Computed values

gaseous BF(NH2)⁺, singlet, cation of: amidofluoroboron | ωB97X-D3(BJ) | zero-point energy: 0.866 eV | lowest harmonic wavenumber: 374 cm-1 | highest harmonic wavenumber: 3588 cm-1
gaseous AlMe2(Me-amd)⁻, doublet, anion of: (N,N'-dimethylacetamidinato)dimethylaluminium | ωB97X-D3(BJ) (remark: the ion is at best metastable) | zero-point energy: 5.421 eV
gaseous SnF2I⁻, singlet, anion of: difluoroiodotin | ωB97X-D3(BJ) | zero-point energy: 0.100 eV
gaseous ZnCl(NiPr2)⁻, doublet, anion of: chloro(diisopropylamido)zinc | ωB97X-D3(BJ) | zero-point energy: 5.298 eV
gaseous Hf(SiH3)(OMe)3, name: trimethoxo(silyl)hafnium | ωB97X-D3(BJ) | zero-point energy: 4.054 eV
gaseous In(SiH3)2, name: bis(silyl)indium | ωB97X-D3(BJ) | zero-point energy: 1.316 eV
gaseous WFCl5⁺, doublet, cation of: pentachlorofluorotungsten | ωB97X-D3(BJ) | zero-point energy: 0.261 eV | lowest harmonic wavenumber: 62 cm-1 | highest harmonic wavenumber: 711 cm-1
gaseous CF2I⁺, singlet, cation of: difluoroiodomethyl radical | ωB97X-D3(BJ) | zero-point energy: 0.301 eV
gaseous GeH2(C2H4)⁻, doublet, rearranged, anion of: (ethylene)dihydridogermanium | ωB97X-D3(BJ) | zero-point energy: 1.744 eV
gaseous c-C3F6O⁻, doublet, rearranged, anion of: hexafluoropropylene oxide | ωB97X-D3(BJ) | zero-point energy: 0.958 eV
gaseous HfCpCl⁺, doublet, cation of: chloro(cyclopentadienyl)hafnium | ωB97X-D3(BJ) | zero-point energy: 2.342 eV
gaseous TiH4⁻, doublet, anion of: titanium tetrahydride | ωB97X-D3(BJ) | zero-point energy: 0.503 eV | lowest harmonic wavenumber: 271 cm-1 | highest harmonic wavenumber: 1558 cm-1
gaseous SbPhCl2⁺, doublet, cation of: dichloro(phenyl)antimony | ωB97X-D3(BJ) | zero-point energy: 2.543 eV
gaseous CuCl(NH3)⁺, doublet, cation of: amminechlorocopper | ωB97X-D3(BJ) | zero-point energy: 1.094 eV | lowest harmonic wavenumber: 31 cm-1 | highest harmonic wavenumber: 3555 cm-1
gaseous AsHI⁻, singlet, anion of: hydridoiodoarsenic | ωB97X-D3(BJ) | zero-point energy: 0.190 eV
gaseous Sc(OH)2, name: dihydroxoscandium | ωB97X-D3(BJ) | zero-point energy: 0.685 eV | lowest harmonic wavenumber: 120 cm-1 | highest harmonic wavenumber: 4003 cm-1